Relaxed structures from a DFT study of an adatom of Zr on free-standing monolayer ZrNCl (β)

They can include metastable forms and reference structures, such as a clean host or a free molecule. Learned potentials proposed many of the starting structures, and made any amorphous part.

A slab (Cl54N54Zr55, charge +2, net moment 2 μB), relaxed in r2SCAN+rVV10:
163
Lattice="16.2167 9.3627 0 -16.2167 9.3627 0 0 0 22" pbc="T T F"
Cl -3.613 2.086 7.541
Cl 0.009 2.086 7.541
Cl -1.802 17.674 7.541
Cl 3.576 2.081 7.577
Cl -1.802 5.119 7.614
Cl -9.028 5.212 7.555
Cl -5.393 5.177 7.577
Cl 1.789 5.177 7.577
Cl 5.424 5.212 7.555
Cl 9.047 5.232 7.568
Cl -10.857 8.34 7.569
Cl -7.215 8.316 7.553
Cl -3.597 8.274 7.569
Cl -0.007 8.274 7.569
Cl 3.611 8.317 7.553
Cl 7.253 8.34 7.568
Cl -14.486 8.363 7.614
Cl 10.882 8.363 7.613
Cl -5.397 11.439 7.553
Cl -1.802 11.422 7.555
Cl 1.793 11.439 7.553
Cl 9.036 11.444 7.577
Cl -9.011 11.452 7.553
Cl 5.406 11.453 7.553
Cl -3.589 14.587 7.577
Cl -0.015 14.587 7.577
Cl 3.565 14.594 7.569
Zr -1.802 1.04 9.203
Zr -7.232 4.175 9.341
Zr 3.628 4.175 9.341
Zr 7.228 4.172 9.34
Zr -9.03 7.294 9.34
Zr -5.413 7.271 9.347
Zr 1.809 7.271 9.347
Zr 5.425 7.294 9.34
Zr -10.817 10.415 9.347
Zr -7.208 10.403 9.333
Zr -3.604 10.379 9.34
Zr 0 10.379 9.34
Zr 3.603 10.403 9.333
Zr 7.213 10.415 9.347
Zr -5.393 13.522 9.347
Zr -1.802 13.495 9.341
Zr 1.789 13.522 9.347
Zr 5.385 13.535 9.34
Zr 1.786 1.058 9.395
Zr -3.612 4.138 9.395
Zr 0.008 4.138 9.395
Zr -12.638 7.296 9.369
Zr -1.802 7.253 9.369
Zr 9.034 7.296 9.369
Zr 10.826 10.421 9.394
Zr -3.58 16.649 9.394
Zr -0.024 16.649 9.394
N -5.419 3.129 9.837
N 1.815 3.129 9.837
N 5.421 3.131 9.804
N -7.224 6.25 9.804
N -3.608 6.2 9.837
N 0.004 6.201 9.837
N -10.84 6.258 9.812
N 3.62 6.25 9.804
N 7.236 6.258 9.811
N -5.409 9.349 9.799
N -1.802 9.329 9.811
N 1.805 9.349 9.799
N -12.647 9.386 9.837
N -9.019 9.372 9.799
N 5.415 9.372 9.799
N 9.042 9.386 9.837
N -7.195 12.487 9.799
N -3.603 12.465 9.804
N -0.001 12.465 9.804
N 3.59 12.487 9.799
N 7.192 12.494 9.804
N -5.368 15.621 9.837
N -1.802 15.588 9.837
N 1.764 15.621 9.837
N -0.097 0.056 9.891
N -1.802 3.008 9.891
N 12.71 9.418 9.891
N -7.237 4.178 11.515
N 3.633 4.178 11.514
N 7.226 4.172 11.51
N -12.639 7.297 11.539
N -9.029 7.293 11.51
N -5.412 7.275 11.515
N -1.802 7.252 11.539
N 1.807 7.275 11.515
N 5.424 7.293 11.51
N 9.035 7.297 11.539
N -10.814 10.411 11.515
N -7.208 10.403 11.502
N -3.604 10.381 11.51
N -0.001 10.381 11.51
N 3.603 10.403 11.502
N 7.21 10.411 11.515
N -5.397 13.522 11.515
N -1.802 13.489 11.514
N 1.793 13.522 11.515
N 5.387 13.535 11.51
N 1.78 1.067 11.581
N -3.616 4.129 11.581
N 0.012 4.129 11.581
N 10.832 10.429 11.581
N -3.57 16.65 11.581
N -0.034 16.65 11.581
Zr -5.473 3.159 11.992
Zr -1.802 3.185 12.027
Zr 1.868 3.159 11.992
Zr -10.826 6.25 11.977
Zr -3.623 6.249 11.997
Zr 0.019 6.249 11.997
Zr 7.221 6.25 11.977
Zr -7.234 6.262 11.972
Zr 3.629 6.262 11.972
Zr -16.16 9.33 12.026
Zr -1.802 9.346 11.977
Zr 12.556 9.33 12.025
Zr -12.597 9.375 11.997
Zr -9.01 9.371 11.968
Zr -5.413 9.358 11.968
Zr 1.809 9.358 11.968
Zr 5.405 9.371 11.968
Zr 8.993 9.375 11.997
Zr -10.781 12.496 11.972
Zr -7.2 12.479 11.967
Zr -3.609 12.45 11.972
Zr 0.005 12.45 11.972
Zr 3.596 12.479 11.968
Zr 7.176 12.495 11.972
Zr -1.802 15.527 11.992
Zr -5.403 15.584 11.997
Zr 1.799 15.584 11.997
N -1.802 1.039 12.212
Cl -9.031 5.214 13.765
Cl -5.447 5.229 13.78
Cl -1.802 5.182 13.826
Cl 1.843 5.229 13.78
Cl 5.427 5.214 13.765
Cl -14.431 8.331 13.825
Cl -10.818 8.334 13.773
Cl -7.218 8.329 13.761
Cl -3.611 8.311 13.773
Cl 0.007 8.311 13.773
Cl 3.614 8.329 13.761
Cl 7.214 8.334 13.773
Cl 10.827 8.331 13.825
Cl -8.999 11.449 13.761
Cl -5.406 11.431 13.761
Cl -1.802 11.418 13.765
Cl 1.802 11.431 13.761
Cl 5.394 11.449 13.761
Cl -12.569 11.465 13.78
Cl 8.965 11.465 13.78
Cl -3.607 14.515 13.78
Cl 0.003 14.515 13.78
Cl -7.194 14.564 13.773
Cl 3.59 14.564 13.773
Cl -3.928 2.268 14.271
Cl 0.324 2.266 14.271
Cl -1.8 17.309 14.272
Zr 14.414 10.401 14.459

A slab (Cl54N54Zr55, charge +2), relaxed in r2SCAN+rVV10:
163
Lattice="16.2167 9.3627 0 -16.2167 9.3627 0 0 0 22" pbc="T T F"
Cl 0.032 2.09 7.534
Cl 12.581 11.453 7.534
Cl -1.802 17.664 7.535
Cl 3.576 2.08 7.594
Cl -1.802 5.133 7.626
Cl -9.025 5.211 7.569
Cl -5.392 5.179 7.593
Cl 1.788 5.178 7.593
Cl 5.421 5.211 7.569
Cl 9.046 5.23 7.579
Cl -10.858 8.342 7.583
Cl -7.212 8.316 7.569
Cl -3.595 8.274 7.589
Cl -0.009 8.273 7.589
Cl 3.608 8.316 7.569
Cl 7.254 8.342 7.583
Cl -14.49 8.369 7.629
Cl 10.886 8.369 7.629
Cl -5.395 11.436 7.568
Cl -1.802 11.416 7.571
Cl 1.791 11.436 7.568
Cl 9.037 11.443 7.594
Cl -9.009 11.451 7.568
Cl 5.405 11.451 7.568
Cl -3.591 14.583 7.585
Cl -0.013 14.583 7.585
Cl 3.567 14.592 7.579
Zr -1.802 1.062 9.163
Zr -7.207 10.403 9.349
Zr 3.603 10.402 9.349
Zr 1.783 1.06 9.419
Zr -3.612 4.139 9.407
Zr 0.008 4.139 9.407
Zr 3.629 4.173 9.356
Zr -12.637 7.296 9.38
Zr -9.028 7.293 9.354
Zr -5.413 7.271 9.365
Zr -1.802 7.25 9.392
Zr 1.809 7.271 9.365
Zr 5.424 7.293 9.354
Zr 9.033 7.296 9.38
Zr -10.818 10.414 9.363
Zr -3.604 10.377 9.36
Zr 0 10.377 9.36
Zr 7.214 10.414 9.363
Zr 10.829 10.423 9.419
Zr -8.988 13.534 9.353
Zr -5.392 13.521 9.359
Zr -1.802 13.491 9.351
Zr 1.788 13.521 9.359
Zr 5.384 13.534 9.353
Zr 8.984 13.536 9.356
Zr -3.58 16.647 9.395
Zr -0.024 16.647 9.395
N 5.422 3.13 9.817
N -7.223 6.249 9.82
N 3.619 6.249 9.82
N -10.838 6.257 9.822
N 7.234 6.257 9.822
N -5.409 9.35 9.817
N -1.802 9.326 9.835
N 1.805 9.35 9.818
N -9.018 9.372 9.813
N 5.414 9.371 9.813
N -7.192 12.487 9.813
N -3.602 12.463 9.818
N -0.001 12.463 9.818
N 3.588 12.487 9.813
N 7.191 12.492 9.817
N -5.369 15.621 9.842
N -1.802 15.586 9.838
N 1.765 15.621 9.842
N -0.111 0.068 9.907
N -1.802 3.003 9.86
N 1.817 3.127 9.854
N -3.608 6.201 9.858
N 0.004 6.2 9.858
N -12.652 9.387 9.855
N 9.048 9.387 9.855
N 12.724 9.431 9.907
N 10.796 12.49 9.853
N 3.636 4.177 11.529
N 7.228 4.171 11.522
N -12.636 7.294 11.546
N -9.029 7.292 11.524
N -5.415 7.278 11.533
N 1.81 7.278 11.533
N 5.425 7.292 11.524
N 9.032 7.294 11.546
N -10.815 10.407 11.527
N -7.208 10.404 11.518
N -3.603 10.383 11.529
N -0.001 10.383 11.529
N 3.604 10.404 11.518
N 7.211 10.408 11.527
N -5.394 13.523 11.529
N -1.802 13.494 11.524
N 1.79 13.523 11.529
N 5.385 13.534 11.522
N 8.976 13.54 11.529
N 1.762 1.062 11.609
N -3.639 4.136 11.605
N 0.035 4.135 11.606
N -1.802 7.246 11.567
N 10.851 10.424 11.608
N -3.574 16.644 11.574
N -0.03 16.643 11.574
Zr 1.876 3.157 12.009
Zr -10.825 6.249 11.988
Zr 7.222 6.249 11.988
Zr -7.236 6.262 11.988
Zr -3.633 6.253 12.019
Zr 0.029 6.253 12.019
Zr 3.632 6.262 11.988
Zr -1.802 9.346 11.997
Zr 12.594 9.31 12.015
Zr -12.605 9.372 12.012
Zr -9.011 9.371 11.981
Zr -5.415 9.362 11.986
Zr 1.811 9.362 11.986
Zr 5.407 9.371 11.982
Zr 9.001 9.373 12.012
Zr -10.777 12.493 11.984
Zr -7.199 12.481 11.982
Zr -3.606 12.455 11.987
Zr 0.002 12.455 11.987
Zr 3.595 12.48 11.982
Zr 7.173 12.492 11.984
Zr 10.736 12.52 12.009
Zr -1.802 15.533 11.989
Zr -5.406 15.585 12.004
Zr 1.802 15.585 12.004
Zr 0.019 18.672 12.016
Zr -1.802 3.247 12.053
N -1.801 1.098 12.318
Cl -5.455 5.228 13.802
Cl 1.851 5.228 13.802
Cl 5.43 5.213 13.778
Cl -10.821 8.331 13.785
Cl -7.221 8.33 13.778
Cl -3.614 8.313 13.794
Cl 0.01 8.313 13.795
Cl 3.617 8.33 13.778
Cl 7.217 8.331 13.785
Cl 10.831 8.313 13.815
Cl -8.996 11.449 13.775
Cl -5.404 11.438 13.778
Cl -1.802 11.428 13.782
Cl 1.8 11.438 13.778
Cl 5.393 11.449 13.775
Cl -12.545 11.461 13.791
Cl 8.942 11.461 13.791
Cl -7.193 14.564 13.785
Cl -3.589 14.555 13.794
Cl -0.015 14.555 13.794
Cl 3.589 14.563 13.785
Cl 7.183 14.575 13.778
Cl 1.783 17.676 13.815
Cl -1.802 5.164 13.877
Cl -1.801 17.641 14.193
Zr -1.8 1.425 14.446
Cl 0.488 2.172 14.466
Cl 12.128 11.534 14.46

A slab (Cl54N54Zr55), relaxed in r2SCAN+rVV10:
163
Lattice="16.2167 9.3627 0 -16.2167 9.3627 0 0 0 22" pbc="T T F"
Cl 3.593 2.083 7.699
Cl -9.021 5.208 7.679
Cl -5.401 5.189 7.699
Cl -1.802 5.169 7.729
Cl 1.8 5.189 7.699
Cl 5.418 5.208 7.679
Cl 9.028 5.215 7.686
Cl -14.443 8.338 7.731
Cl -10.832 8.33 7.686
Cl -7.211 8.319 7.674
Cl -3.6 8.299 7.686
Cl -0.003 8.299 7.686
Cl 3.609 8.32 7.674
Cl 7.229 8.331 7.686
Cl 10.839 8.338 7.73
Cl -9.008 11.448 7.674
Cl -5.4 11.44 7.674
Cl -1.801 11.429 7.679
Cl 1.798 11.44 7.675
Cl 5.406 11.448 7.674
Cl 9.022 11.446 7.699
Cl -3.594 14.573 7.699
Cl -0.008 14.572 7.7
Cl 3.586 14.578 7.686
Cl -3.577 2.065 7.785
Cl -0.026 2.065 7.785
Cl 14.415 8.352 7.785
Zr 1.798 1.051 9.538
Zr -7.225 4.171 9.486
Zr -3.612 4.152 9.537
Zr 0.009 4.152 9.537
Zr 3.622 4.171 9.486
Zr 7.221 4.168 9.48
Zr -12.627 7.29 9.506
Zr -9.022 7.289 9.48
Zr -5.411 7.277 9.486
Zr -1.801 7.264 9.505
Zr 1.808 7.277 9.486
Zr 5.419 7.289 9.48
Zr 9.025 7.29 9.505
Zr -10.811 10.41 9.486
Zr -7.207 10.402 9.473
Zr -3.603 10.387 9.48
Zr 0.001 10.387 9.48
Zr 3.604 10.402 9.473
Zr 7.208 10.409 9.486
Zr 10.815 10.414 9.537
Zr -5.398 13.52 9.486
Zr -1.801 13.503 9.487
Zr 1.796 13.52 9.486
Zr 5.393 13.531 9.48
Zr -3.592 16.641 9.537
Zr -0.011 16.642 9.539
Zr -1.803 1.04 9.722
N -10.825 6.249 9.942
N 7.222 6.249 9.941
N -7.22 6.252 9.936
N 3.618 6.252 9.936
N -1.801 9.346 9.941
N -9.01 9.367 9.931
N -5.409 9.358 9.931
N 1.806 9.358 9.931
N 5.407 9.367 9.931
N -10.794 12.489 9.936
N -7.201 12.482 9.931
N -3.606 12.466 9.937
N 0.003 12.466 9.937
N 3.599 12.482 9.931
N 7.192 12.489 9.936
N -5.427 3.133 9.974
N -1.801 3.129 10.016
N 1.825 3.133 9.974
N -3.61 6.237 9.965
N 0.007 6.237 9.964
N -16.211 9.359 10.018
N -12.613 9.37 9.965
N 9.01 9.37 9.965
N 12.606 9.357 10.016
N -5.399 15.601 9.965
N -1.801 15.579 9.975
N 1.795 15.601 9.966
N -7.207 10.402 11.643
N 3.604 10.402 11.643
N 1.838 1.069 11.722
N -7.248 4.185 11.657
N -3.647 4.177 11.721
N 0.044 4.177 11.721
N 3.646 4.184 11.657
N -12.624 7.288 11.677
N -9.025 7.293 11.65
N -5.423 7.289 11.654
N -1.801 7.268 11.676
N 1.82 7.289 11.654
N 5.422 7.292 11.65
N 9.021 7.288 11.676
N -10.795 10.414 11.655
N -3.605 10.383 11.65
N 0.002 10.383 11.65
N 7.192 10.414 11.654
N 10.775 10.432 11.721
N -8.991 13.532 11.65
N -5.403 13.504 11.655
N -1.801 13.476 11.657
N 1.8 13.504 11.655
N 5.388 13.532 11.65
N -3.596 16.599 11.722
N -0.007 16.599 11.722
N -1.805 1.041 12.107
Zr -5.47 3.158 12.123
Zr 1.867 3.157 12.122
Zr -10.82 6.247 12.109
Zr 7.218 6.247 12.109
Zr -7.231 6.26 12.107
Zr -3.628 6.262 12.126
Zr 0.025 6.262 12.126
Zr 3.629 6.26 12.107
Zr -12.582 9.373 12.126
Zr -9.005 9.369 12.102
Zr -5.413 9.362 12.102
Zr -1.801 9.35 12.109
Zr 1.81 9.362 12.102
Zr 5.402 9.369 12.102
Zr 8.979 9.373 12.126
Zr -10.782 12.495 12.107
Zr -7.203 12.476 12.102
Zr -3.607 12.453 12.107
Zr 0.005 12.452 12.107
Zr 3.6 12.476 12.102
Zr 7.179 12.495 12.107
Zr -1.802 15.53 12.123
Zr -5.411 15.572 12.126
Zr 1.808 15.573 12.127
Zr -1.802 3.226 12.157
Zr -16.127 9.311 12.159
Zr 12.52 9.309 12.156
Cl -9.036 5.217 13.918
Cl 1.861 5.248 13.935
Cl 5.434 5.217 13.918
Cl -5.465 5.251 13.935
Cl -10.802 8.33 13.924
Cl -7.22 8.334 13.914
Cl -3.614 8.324 13.924
Cl 0.011 8.324 13.924
Cl 3.618 8.334 13.914
Cl 7.2 8.33 13.924
Cl -8.991 11.449 13.914
Cl -5.409 11.425 13.914
Cl -1.801 11.411 13.918
Cl 1.806 11.424 13.914
Cl 5.389 11.448 13.914
Cl -12.542 11.47 13.935
Cl 8.936 11.47 13.935
Cl -3.615 14.489 13.935
Cl 0.013 14.489 13.935
Cl -7.204 14.553 13.924
Cl 3.601 14.552 13.924
Cl -1.802 5.214 13.97
Cl -14.401 8.315 13.971
Cl 10.799 8.315 13.97
Cl -3.944 2.277 14.313
Cl 0.328 2.268 14.307
Zr 14.406 10.405 14.326
Cl -1.8 17.304 14.311

A slab (Cl54N54Zr55, net moment 2 μB), relaxed in r2SCAN+rVV10:
163
Lattice="16.2167 9.3627 0 -16.2167 9.3627 0 0 0 22" pbc="T T F"
Cl 3.585 2.084 7.617
Cl -9.026 5.21 7.593
Cl -5.398 5.185 7.609
Cl -1.796 5.152 7.646
Cl 1.795 5.182 7.623
Cl 5.417 5.207 7.599
Cl 9.037 5.22 7.605
Cl -14.448 8.343 7.644
Cl -10.841 8.335 7.607
Cl -7.213 8.32 7.589
Cl -3.597 8.294 7.605
Cl -0.003 8.285 7.611
Cl 3.607 8.316 7.593
Cl 7.234 8.33 7.603
Cl 10.858 8.344 7.647
Cl -9.01 11.45 7.594
Cl -5.399 11.44 7.594
Cl -1.801 11.425 7.595
Cl 1.795 11.437 7.594
Cl 5.403 11.448 7.591
Cl 9.026 11.442 7.607
Cl -3.593 14.576 7.618
Cl -0.012 14.576 7.614
Cl 3.579 14.582 7.603
Cl -0.02 2.073 7.668
Cl 14.409 8.35 7.665
Cl 12.646 11.421 7.668
Zr 1.804 1.058 9.45
Zr -3.612 4.154 9.44
Zr 3.624 4.17 9.41
Zr 7.225 4.17 9.401
Zr -9.023 7.292 9.399
Zr -5.415 7.278 9.402
Zr -1.799 7.257 9.428
Zr 1.81 7.275 9.412
Zr 5.419 7.291 9.4
Zr 9.027 7.287 9.423
Zr -10.812 10.412 9.408
Zr -7.206 10.401 9.393
Zr -3.601 10.385 9.4
Zr -0.002 10.384 9.402
Zr 3.604 10.398 9.394
Zr 7.21 10.412 9.402
Zr 10.813 10.413 9.443
Zr -5.398 13.522 9.408
Zr -1.803 13.496 9.405
Zr 1.796 13.519 9.405
Zr 5.387 13.532 9.398
Zr 8.987 13.532 9.396
Zr -0.015 16.636 9.444
Zr 3.586 16.652 9.426
Zr -1.793 1.035 9.521
Zr 0.01 4.148 9.463
Zr -3.587 16.643 9.458
N -7.223 6.245 9.848
N -9.015 9.37 9.847
N -5.404 9.357 9.847
N 5.415 9.37 9.847
N -7.199 12.479 9.849
N 3.596 12.477 9.847
N 7.187 12.493 9.848
N -0.017 0.016 9.909
N -5.42 3.131 9.872
N -1.794 3.09 9.936
N 1.817 3.133 9.897
N -3.615 6.232 9.873
N 0.012 6.22 9.892
N 3.618 6.245 9.857
N -10.827 6.254 9.858
N 7.222 6.253 9.858
N -1.801 9.334 9.86
N -12.624 9.372 9.884
N 1.802 9.357 9.85
N 9.017 9.367 9.873
N 12.636 9.372 9.946
N -10.792 12.492 9.856
N -3.608 12.467 9.854
N 0.005 12.468 9.854
N -5.381 15.61 9.885
N -1.803 15.577 9.886
N 1.782 15.607 9.879
N 1.817 1.071 11.646
N -7.243 4.185 11.567
N -3.651 4.165 11.615
N 3.641 4.188 11.582
N -12.631 7.297 11.597
N -9.029 7.287 11.567
N -5.415 7.28 11.571
N -1.802 7.267 11.596
N 1.808 7.28 11.577
N 5.429 7.291 11.569
N 9.023 7.295 11.591
N -10.793 10.408 11.573
N -7.206 10.408 11.562
N -3.609 10.378 11.569
N 0.006 10.38 11.571
N 3.604 10.407 11.562
N 7.196 10.41 11.571
N 10.798 10.422 11.618
N -8.994 13.529 11.57
N -5.395 13.511 11.575
N -1.803 13.486 11.576
N 1.794 13.505 11.573
N 5.394 13.53 11.567
N -3.589 16.631 11.646
N -0.015 16.597 11.632
N 0.027 4.138 11.661
N -1.779 1.045 12.021
Zr 7.221 6.246 12.025
Zr -7.23 6.259 12.017
Zr -3.625 6.257 12.037
Zr 3.629 6.266 12.025
Zr -12.582 9.377 12.045
Zr -9.001 9.366 12.017
Zr -5.415 9.358 12.017
Zr -1.802 9.351 12.026
Zr 1.812 9.358 12.019
Zr 5.403 9.368 12.017
Zr 8.985 9.373 12.036
Zr -10.781 12.493 12.024
Zr -7.2 12.481 12.018
Zr -3.607 12.45 12.023
Zr 0.002 12.451 12.023
Zr 3.601 12.478 12.017
Zr 7.184 12.492 12.017
Zr 10.746 12.514 12.021
Zr -1.804 15.531 12.04
Zr -5.408 15.582 12.045
Zr 1.808 15.569 12.042
Zr 5.393 15.608 12.023
Zr -1.831 3.211 12.057
Zr 1.873 3.158 12.054
Zr 0.017 6.249 12.051
Zr 12.541 9.341 12.063
Zr 0.105 18.656 12.055
Cl -9.029 5.211 13.83
Cl -5.446 5.217 13.845
Cl 5.435 5.217 13.834
Cl -10.808 8.329 13.84
Cl -7.218 8.326 13.831
Cl -3.615 8.316 13.839
Cl 0.007 8.316 13.842
Cl 3.619 8.335 13.833
Cl 7.208 8.333 13.838
Cl -8.99 11.447 13.829
Cl -5.408 11.426 13.83
Cl -1.802 11.414 13.836
Cl 1.805 11.427 13.83
Cl 5.397 11.449 13.828
Cl 8.974 11.465 13.846
Cl -3.616 14.497 13.849
Cl -7.199 14.56 13.842
Cl 3.598 14.556 13.842
Cl -1.818 5.197 13.888
Cl 1.865 5.26 13.851
Cl 10.8 8.329 13.879
Cl -12.53 11.466 13.853
Cl 0.008 14.499 13.851
Cl 1.792 17.684 13.894
Cl 12.404 11.543 14.144
Zr -1.603 1.017 14.289
Cl -1.866 17.295 14.294
Cl 0.428 2.358 14.411

A slab (Cl54N54Zr55, charge +1, net moment 3 μB), relaxed in r2SCAN+rVV10:
163
Lattice="16.2167 9.3627 0 -16.2167 9.3627 0 0 0 22" pbc="T T F"
Cl 0.005 2.082 7.556
Cl 3.577 2.08 7.587
Cl -1.803 5.122 7.624
Cl -5.394 5.178 7.59
Cl 1.788 5.177 7.59
Cl 5.423 5.21 7.569
Cl 9.046 5.229 7.579
Cl -10.855 8.338 7.582
Cl -7.215 8.317 7.565
Cl -3.597 8.275 7.583
Cl -0.008 8.276 7.583
Cl 3.61 8.317 7.565
Cl 7.25 8.338 7.582
Cl -14.483 8.36 7.625
Cl 10.878 8.36 7.625
Cl -5.398 11.439 7.568
Cl -1.803 11.422 7.568
Cl 1.793 11.439 7.568
Cl 9.034 11.443 7.587
Cl 12.606 11.445 7.556
Cl -9.011 11.451 7.567
Cl 5.405 11.451 7.567
Cl -3.59 14.585 7.59
Cl -0.015 14.585 7.59
Cl 3.566 14.592 7.579
Cl 7.189 14.573 7.569
Cl -1.802 17.676 7.553
Zr 14.415 10.4 9.233
Zr 1.791 1.058 9.413
Zr -3.611 4.142 9.416
Zr 0.006 4.142 9.416
Zr 3.628 4.172 9.364
Zr 7.229 4.172 9.364
Zr -1.802 7.25 9.394
Zr -9.027 7.294 9.364
Zr -5.416 7.273 9.371
Zr 1.811 7.273 9.371
Zr 5.422 7.294 9.364
Zr 9.033 7.292 9.392
Zr -10.818 10.415 9.371
Zr -7.208 10.4 9.358
Zr -3.603 10.38 9.365
Zr -0.003 10.38 9.365
Zr 3.603 10.4 9.358
Zr 7.213 10.415 9.371
Zr 10.82 10.421 9.413
Zr -5.396 13.522 9.371
Zr -1.802 13.493 9.365
Zr 1.791 13.522 9.371
Zr 5.383 13.535 9.364
Zr 8.984 13.535 9.364
Zr -3.581 16.646 9.414
Zr -0.024 16.646 9.415
Zr 3.58 16.655 9.392
N -5.416 3.129 9.848
N 1.811 3.129 9.848
N 5.424 3.132 9.819
N -7.225 6.245 9.819
N 3.619 6.245 9.819
N -10.834 6.258 9.827
N 7.23 6.258 9.827
N -1.803 9.326 9.829
N -9.023 9.373 9.816
N -5.406 9.352 9.816
N 1.801 9.353 9.816
N 5.418 9.372 9.815
N -7.195 12.481 9.816
N -3.607 12.467 9.82
N 0.002 12.466 9.82
N 3.59 12.481 9.816
N 7.187 12.495 9.819
N -1.803 15.584 9.85
N -0.09 0.054 9.901
N -1.803 3.007 9.902
N -3.615 6.206 9.852
N 0.01 6.206 9.852
N -12.644 9.378 9.85
N 9.038 9.379 9.85
N 12.702 9.418 9.9
N -5.366 15.62 9.852
N 1.762 15.621 9.852
N -7.24 4.184 11.535
N 3.634 4.184 11.535
N 7.221 4.168 11.532
N -9.033 7.289 11.532
N -5.408 7.273 11.537
N 1.804 7.273 11.537
N 5.429 7.289 11.532
N -10.809 10.407 11.536
N -7.208 10.407 11.525
N -3.609 10.379 11.533
N 0.004 10.379 11.533
N 3.602 10.407 11.525
N 7.204 10.406 11.536
N -5.394 13.518 11.537
N -1.803 13.495 11.536
N 1.789 13.517 11.537
N 5.391 13.531 11.532
N 1.776 1.06 11.598
N -3.626 4.125 11.602
N 0.022 4.126 11.602
N -12.638 7.3 11.559
N -1.803 7.259 11.561
N 9.032 7.3 11.559
N 10.836 10.424 11.598
N -3.577 16.643 11.6
N -0.027 16.644 11.6
Zr -1.803 3.192 12.028
Zr 1.872 3.155 12.003
Zr -3.621 6.246 12.011
Zr 0.016 6.246 12.011
Zr 7.222 6.247 11.991
Zr -7.233 6.264 11.987
Zr 3.628 6.264 11.987
Zr -1.802 9.348 11.992
Zr 12.557 9.329 12.03
Zr -12.598 9.376 12.01
Zr -9.008 9.368 11.983
Zr -5.416 9.356 11.984
Zr 1.811 9.356 11.984
Zr 5.402 9.368 11.983
Zr 8.993 9.376 12.01
Zr -10.784 12.493 11.986
Zr -7.201 12.481 11.983
Zr -3.607 12.45 11.988
Zr 0.002 12.45 11.988
Zr 3.596 12.481 11.983
Zr 7.179 12.492 11.986
Zr 10.739 12.518 12.003
Zr -1.802 15.532 12.005
Zr -5.406 15.582 12.011
Zr 1.801 15.582 12.011
Zr 5.389 15.61 11.992
Zr 0.054 18.692 12.031
N -1.804 1.052 12.202
Cl -9.031 5.212 13.789
Cl -5.448 5.227 13.802
Cl -1.803 5.179 13.85
Cl 1.842 5.226 13.802
Cl 5.426 5.212 13.789
Cl -14.434 8.332 13.846
Cl -10.819 8.333 13.797
Cl -7.219 8.328 13.789
Cl -3.611 8.309 13.797
Cl 0.006 8.309 13.798
Cl 3.614 8.328 13.789
Cl 7.214 8.333 13.797
Cl 10.829 8.333 13.846
Cl -9 11.448 13.786
Cl -5.407 11.431 13.786
Cl -1.802 11.42 13.792
Cl 1.801 11.431 13.786
Cl 5.395 11.448 13.786
Cl -12.57 11.462 13.805
Cl 8.965 11.463 13.805
Cl -3.608 14.515 13.803
Cl 0.004 14.515 13.804
Cl -7.195 14.564 13.8
Cl 3.59 14.563 13.8
Cl 0.325 2.264 14.3
Cl 12.285 11.628 14.303
Cl -1.801 17.31 14.301
Zr -1.803 1.041 14.447
